{"formula": "the gas-phase oxidative addition Mo(CH2CHCHCH2)2 + SiH4 → MoH(CH2CHCHCH2)2(SiH3)", "xc": "r2SCAN-D4//ωB97X-D3(BJ)", "remark": "the same calculation in ωB97M-V missed its lab check on transition metals' reaction enthalpies; the bond is only partly broken in the product", "molar reaction enthalpy ΔrH at T = 298 K [kJ mol⁻¹]": -146.6}
{"formula": "protolytic elimination of HBr from W(NH2)3Br2 + NH3 to form W(NH2)4Br in the gas phase", "xc": "ωB97M-V//ωB97X-D3(BJ)", "remark": "this method missed its lab check on transition metals' reaction enthalpies; strong spin-orbit coupling is left out", "molar reaction enthalpy ΔrH at T = 298 K [kJ mol⁻¹]": 63.2, "reaction Gibbs energy ΔrG at 100 °C and 1 bar [kJ mol⁻¹]": 58.3, "reaction Gibbs energy ΔrG at 200 °C and 1 bar [kJ mol⁻¹]": 56.4, "reaction Gibbs energy ΔrG at 300 °C and 1 bar [kJ mol⁻¹]": 54.3, "reaction Gibbs energy ΔrG at 400 °C and 1 bar [kJ mol⁻¹]": 51.9}
{"formula": "homogeneous gas reaction in which CuI oxidatively adds H2O to afford CuH(OH)I", "xc": "ωB97M-V//ωB97X-D3(BJ)", "remark": "this method missed its lab check on transition metals' reaction enthalpies; a species has a lower, rearranged form; a species is a high-lying triplet, not what would really form", "molar reaction enthalpy ΔrH at T = 298 K [kJ mol⁻¹]": 254.1, "reaction Gibbs energy ΔrG at 100 °C and 1 bar [kJ mol⁻¹]": 291.4, "reaction Gibbs energy ΔrG at 200 °C and 1 bar [kJ mol⁻¹]": 301.4, "reaction Gibbs energy ΔrG at 300 °C and 1 bar [kJ mol⁻¹]": 311.1, "reaction Gibbs energy ΔrG at 400 °C and 1 bar [kJ mol⁻¹]": 320.6}
{"formula": "gas-phase ligand exchange between ScCl3 and Ga(CH3)3 to form Sc(CH3)Cl2 and Ga(CH3)2Cl", "xc": "r2SCAN-D4//ωB97X-D3(BJ)", "remark": "not checked against measurements", "molar reaction enthalpy ΔrH at T = 298 K [kJ mol⁻¹]": 67.8}
{"formula": "gas-phase ligand exchange between GaHF2 and AlH3 to form GaH2F and AlH2F", "xc": "CCSD(T)//ωB97X-D3(BJ)", "remark": "not checked against measurements", "molar reaction enthalpy ΔrH at T = 298 K [kJ mol⁻¹]": -102.0}
{"formula": "abstraction reaction NbF5 + GeH3 → NbF4 + GeH3F in the gas phase", "xc": "PW6B95-D3(BJ)//ωB97X-D3(BJ)", "remark": "the same calculation in ωB97M-V missed its lab check on transition metals' reaction enthalpies", "molar reaction enthalpy ΔrH at T = 298 K [kJ mol⁻¹]": -20.9}
{"formula": "gas-phase ligand exchange between TaH2(CH3)Cl2 and BH3 to form TaH3Cl2 and BH2CH3", "xc": "ωB97M-V//ωB97X-D3(BJ)", "remark": "not checked against measurements", "molar reaction enthalpy ΔrH at T = 298 K [kJ mol⁻¹]": -20.2, "reaction Gibbs energy ΔrG at 100 °C and 1 bar [kJ mol⁻¹]": -28.9, "reaction Gibbs energy ΔrG at 200 °C and 1 bar [kJ mol⁻¹]": -31.7, "reaction Gibbs energy ΔrG at 300 °C and 1 bar [kJ mol⁻¹]": -34.5, "reaction Gibbs energy ΔrG at 400 °C and 1 bar [kJ mol⁻¹]": -37.4}
{"formula": "gas-phase silyl group transfer between VCl4 and SiH2Cl2 producing V(SiHCl2)Cl3 and HCl", "xc": "r2SCAN-D4//ωB97X-D3(BJ)", "remark": "not checked against measurements", "molar reaction enthalpy ΔrH at T = 298 K [kJ mol⁻¹]": 121.5}
{"formula": "homogeneous gas reaction in which RhH(PF3)3 oxidatively adds Si2H6 to afford RhH(SiH3)2(PF3)3", "xc": "PW6B95-D3(BJ)//ωB97X-D3(BJ)", "remark": "the same calculation in ωB97M-V missed its lab check on transition metals' reaction enthalpies", "molar reaction enthalpy ΔrH at T = 298 K [kJ mol⁻¹]": -123.2}
{"formula": "gas-phase silyl group transfer between WO2Cl2 and SiHCl3 producing WO2(SiCl3)Cl and HCl", "xc": "CCSD(T)//ωB97X-D3(BJ)", "remark": "not checked against measurements", "molar reaction enthalpy ΔrH at T = 298 K [kJ mol⁻¹]": 120.2}
{"formula": "gas-phase ligand exchange between Hf(CH3)I3 and Al(CH3)3 to form Hf(CH3)2I2 and Al(CH3)2I", "xc": "r2SCAN-D4//ωB97X-D3(BJ)", "remark": "not checked against measurements", "molar reaction enthalpy ΔrH at T = 298 K [kJ mol⁻¹]": 20.4}
{"formula": "gas-phase ligand exchange between WH3(O)F and AlH3 to form WH4(O) and AlH2F", "xc": "r2SCAN-D4//ωB97X-D3(BJ)", "remark": "not checked against measurements", "molar reaction enthalpy ΔrH at T = 298 K [kJ mol⁻¹]": 15.3}
{"formula": "the gas-phase protolysis MoOCl4 + HBr → MoOBrCl3 + HCl", "xc": "PBE0-D3(BJ)//ωB97X-D3(BJ)", "remark": "the same calculation in ωB97M-V missed its lab check on transition metals' reaction enthalpies", "molar reaction enthalpy ΔrH at T = 298 K [kJ mol⁻¹]": -5.4}
{"formula": "homogeneous gas reaction in which RhCl3 oxidatively adds CH4 to afford RhH(CH3)Cl3", "xc": "PW6B95-D3(BJ)//ωB97X-D3(BJ)", "remark": "the same calculation in ωB97M-V missed its lab check on transition metals' reaction enthalpies; a ground state's spin is unsure; a species has a lower, rearranged form; a species is a high-lying triplet, not what would really form", "molar reaction enthalpy ΔrH at T = 298 K [kJ mol⁻¹]": 100.1}
{"formula": "gas-phase ligand exchange between TaHCl4 and SiH4 to form TaH2Cl3 and SiH3Cl", "xc": "PW6B95-D3(BJ)//ωB97X-D3(BJ)", "remark": "not checked against measurements", "molar reaction enthalpy ΔrH at T = 298 K [kJ mol⁻¹]": 61.3}
{"formula": "gas-phase insertion Al(CH3CH(CH3)O)(CH3)2 + GeH2 → Al(CH3CH(CH3)O)(GeH2CH3)(CH3)", "xc": "PBE0-D3(BJ)//ωB97X-D3(BJ)", "molar reaction enthalpy ΔrH at T = 298 K [kJ mol⁻¹]": -180.3}
{"formula": "gas-phase ligand exchange between RhCl3 and In(CH3)3 to form Rh(CH3)Cl2 and In(CH3)2Cl", "xc": "PW6B95-D3(BJ)//ωB97X-D3(BJ)", "remark": "not checked against measurements; a ground state's spin is unsure", "molar reaction enthalpy ΔrH at T = 298 K [kJ mol⁻¹]": -153.9}
{"formula": "gas-phase insertion ScCp2Cl + SiCl2 → Sc(SiCl3)Cp2", "xc": "ωB97M-V//ωB97X-D3(BJ)", "remark": "this method missed its lab check on transition metals' reaction enthalpies; the bond is only partly broken in the product", "molar reaction enthalpy ΔrH at T = 298 K [kJ mol⁻¹]": -103.2, "reaction Gibbs energy ΔrG at 100 °C and 1 bar [kJ mol⁻¹]": -32.0, "reaction Gibbs energy ΔrG at 200 °C and 1 bar [kJ mol⁻¹]": -12.2, "reaction Gibbs energy ΔrG at 300 °C and 1 bar [kJ mol⁻¹]": 7.4, "reaction Gibbs energy ΔrG at 400 °C and 1 bar [kJ mol⁻¹]": 26.9}
{"formula": "gas-phase silylation WH2Cp2 + SiHCl3 → WH(SiCl3)Cp2 + H2", "xc": "PBE0-D3(BJ)//ωB97X-D3(BJ)", "remark": "not checked against measurements", "molar reaction enthalpy ΔrH at T = 298 K [kJ mol⁻¹]": -74.0}
{"formula": "the gas-phase protolysis HfHCl3 + H2 → HfH2Cl2 + HCl", "xc": "CCSD(T)//ωB97X-D3(BJ)", "remark": "the same calculation in ωB97M-V missed its lab check on transition metals' reaction enthalpies", "molar reaction enthalpy ΔrH at T = 298 K [kJ mol⁻¹]": 201.6}
{"formula": "insertion channel of the gas-phase SiF2 + CrO2Cl2 reaction leading to CrO2(SiClF2)Cl", "xc": "r2SCAN-D4//ωB97X-D3(BJ)", "remark": "the same calculation in ωB97M-V missed its lab check on transition metals' reaction enthalpies; a species has a lower, rearranged form", "molar reaction enthalpy ΔrH at T = 298 K [kJ mol⁻¹]": -168.3}
{"formula": "gas-phase ligand transfer SiH2Br2 + SiH4 → SiH3Br + SiH3Br", "xc": "r2SCAN-D4//ωB97X-D3(BJ)", "remark": "not checked against measurements", "molar reaction enthalpy ΔrH at T = 298 K [kJ mol⁻¹]": 4.6}
{"formula": "gas-phase reaction MoH2Cp2 + Si(OH)3(Si(OH)3) → MoH(Si(OH)3)Cp2 + SiH(OH)3", "case": "second reactant: a molecular model of an oxygen vacancy, which is an Si-Si bond; surface modeled: silica", "xc": "PBE0-D3(BJ)//ωB97X-D3(BJ)", "remark": "not checked against measurements", "molar reaction enthalpy ΔrH at T = 298 K [kJ mol⁻¹]": -49.7}
{"formula": "abstraction reaction VCl4 + CH3 → VCl3 + CH3Cl in the gas phase", "xc": "PW6B95-D3(BJ)//ωB97X-D3(BJ)", "remark": "the same calculation in ωB97M-V missed its lab check on transition metals' reaction enthalpies", "molar reaction enthalpy ΔrH at T = 298 K [kJ mol⁻¹]": -70.1}